Simulation summary

Lu₂ScAlO₆ (R3̄) (R3̄ configuration, 36% heteroatomic pairs) was studied in PBEsol, where its ΔE relative to the R3̄ ordered structure (73% unlike pairs) equals 53.22 meV per atom. Within PBEsol, LaPb2TaO6 (R3) (R3 order with 64% unlike pairs) is found to have a ΔE relative to the R3̄ ordered structure (73% unlike pairs) of 28.09 meV per atom.